When Sn₂GeSi (#115) (+3.6% biaxial strain in the (001) plane) is calculated with DFT-r2SCAN, the strain energy E_s is 20.59 meV atom⁻¹ and the average in-plane normal stress (+ tensile, − compressive) is 3.216 GPa.
When rock salt rubidium iodide (at 1 GPa) is calculated with GLLB-SC, the directional harmonic mean hole mass ⟨1/m_h*⟩⁻¹ is 1.132 m0.
We ran DFT-PBEsol on Sr₄Cl₇F (#215) and found that its ρ is 3.255 g/cm³, its mean nearest-neighbour (NN) spacing is 2.910 angstrom, its lattice constant a is 6.805 angstrom, its average distance from F to its 4 nearest neighbors is 2.833 angstrom and its average distance from Cl to its 4 nearest neighbors is 2.965 angstrom.
When ZnSiN₂ (zinc silicon nitride) (#160) (+1.5% biaxial strain in the (11-20) plane) is calculated with DFT-PBEsol, the lattice constant a is 3.083 angstrom, the cell parameter along the c axis is 15.71 angstrom, the ρ is 4.736 g/cm³, the mean nearest-neighbour (NN) spacing is 1.784 angstrom, the d_min(N–first shell) is 1.660 angstrom and the maximum distance from N to its first-shell neighbors is 2.133 angstrom.